LaRu2SiP (I4mm)
functional: DFT (PBEsol)
density: 7.873 g/cm³
mean distance to the nearest neighbour: 2.514 Å
lattice constant a: 4.125 Å
lattice constant c: 9.917 Å
mean distance from the La site to its 22 nearest neighbours: 3.419 Å